{"compound": "AgPd(SO4)2", "space_group": "C2/m", "method": "r²SCAN", "Ag-projected ⟨ωph⟩ [1/cm]": 81, "Pd-projected ⟨ωph⟩ [1/cm]": 197, "S-projected ⟨ωph⟩ [1/cm]": 645, "O-projected ⟨ωph⟩ [1/cm]": 492}
{"compound": "CuSi2P3", "space_group": "Imm2", "system": "electrons", "method": "r2SCAN with spin–orbit coupling", "remark": "The undoped crystal's own electrons and holes change the coefficient by 10 μV/K or more up to 10²⁰ per cm³ at 300 K, up to 10²⁰ at 600 K and up to 10²⁰ at 900 K, and the second set's often at heavier doping and lower temperature too. Those values hang on the overlap, and on giving electrons and holes the same relaxation time. r2SCAN can close a real gap. HSE06 gives these bands a gap of 0.27 eV", "peak thermoelectric power factor per relaxation time at 300 K [×10¹⁰ W/(m K² s)]": 13, "peak thermoelectric power factor per relaxation time at 600 K [×10¹⁰ W/(m K² s)]": 40, "peak thermoelectric power factor per relaxation time at 900 K [×10¹⁰ W/(m K² s)]": 69}